First-principles data

compound & system & functional & remark & result \\
\hline
a parallel bilayer of WS2 on MoS2 in AbA BcB stacking & sites lettered from the bottom, anions in capitals, strained to a common lattice & HSE06 on r²SCAN+rVV10 geometries & not checked against measurements & absolute Γ-point VBM position (referenced to the vacuum above) -5.838 eV; contribution of layer 1 from the bottom to the valence band maximum 35 %; contribution of layer 2 from the bottom to the valence band maximum 65 %; K-point conduction-band minimum (CBM) measured from the upper-surface vacuum level -4.246 eV; fraction of the CBM probability density in layer 1 from the bottom 100 %; fraction of the CBM probability density in layer 2 from the bottom 0.00 % \\
antiparallel bilayer of WSe2 in AbA BaB stacking & sites labeled bottom to top, uppercase for anions and lowercase for cations & r²SCAN+rVV10 & not checked against measurements & absolute Γ-point VBM position (referenced to the vacuum above) -5.227 eV; contribution of layer 1 from the bottom to the valence band maximum 50 %; contribution of layer 2 from the bottom to the valence band maximum 50 %; E_CBM(0.53 Γ→K) − E_vac (top side) -3.707 eV; fraction of the CBM probability density in layer 1 from the bottom 50 %; fraction of the CBM probability density in layer 2 from the bottom 50 % \\
5-layer stack of MoS2 in AbA BcB CbC BaB AbA stacking & sites labeled bottom to top, uppercase for anions and lowercase for cations & rev-vdW-DF2 & not checked against measurements & valence band edge referenced to the upper vacuum level -5.577 eV; conduction-band minimum (CBM) measured from the upper-surface vacuum level -4.646 eV \\
5-layer stack of WS2 in AbA CaC BcB CbC BaB stacking & sites labeled bottom to top, uppercase for anions and lowercase for cations & rev-vdW-DF2 with spin-orbit coupling & not checked against measurements & absolute Γ-point VBM position (referenced to the vacuum above) -5.382 eV; contribution of layer 1 from the bottom to the valence band maximum 14 %; contribution of layer 2 from the bottom to the valence band maximum 40 %; contribution of layer 3 from the bottom to the valence band maximum 29 %; contribution of layer 4 from the bottom to the valence band maximum 14 %; contribution of layer 5 from the bottom to the valence band maximum 3 % \\
a 4-layer stack of InSe in AbbA BccB CbbC AccA stacking & sites lettered from the bottom, anions in capitals & rev-vdW-DF2 & not checked against measurements & valence band edge referenced to the upper vacuum level -5.638 eV; conduction-band minimum (CBM) measured from the upper-surface vacuum level -5.033 eV \\
two-dimensional α-type In₂Se₃ monolayer & biaxial strain: -2%, starting geometry for relaxation: polar, metal coordination: 4 (bottom), 6 (top) & r²SCAN+rVV10 & not checked against measurements; another form is lower than the polar one & VBM energy at 0.22 of the Γ→M path referenced to the vacuum level above -6.570 eV; conduction band minimum at Γ relative to the top vacuum level -5.326 eV \\
5-layer stack of BN in Ab Ca Ac Ca Ac stacking & sites labeled bottom to top, uppercase for anions and lowercase for cations & DFT-LDA & not checked against measurements & valence band edge referenced to the upper vacuum level -6.122 eV; conduction-band minimum (CBM) measured from the upper-surface vacuum level -2.024 eV \\
a 4-layer stack of H-MoTe2 in AbA CaC AbA BcB stacking & sites lettered from the bottom, anions in capitals & r²SCAN+rVV10 & not checked against measurements & absolute Γ-point VBM position (referenced to the vacuum above) -5.060 eV; contribution of layer 1 from the bottom to the valence band maximum 4 %; contribution of layer 2 from the bottom to the valence band maximum 24 %; contribution of layer 3 from the bottom to the valence band maximum 50 %; contribution of layer 4 from the bottom to the valence band maximum 22 %; E_CBM(0.60 Γ→K) − E_vac (top side) -4.037 eV \\